rev-vdW-DF2 run on low-cristobalite SiO2(101) (single-silanol coverage: 4.9 nm⁻²), band of the O-H stretch of weakly hydrogen-bonded OH bonded to Hf and Si (one mode per cell) at the reacting site after the step O-HfCl3* + H → O-HfCl2* + HCl (earlier: HfCl4 binds at O-H and loses Cl as HCl), A_cell = 1.6 nm² (remark: not checked against measurements; the product may have lower forms) finished: infrared intensity (per cell, field normal to the surface) = 0.8 km/mol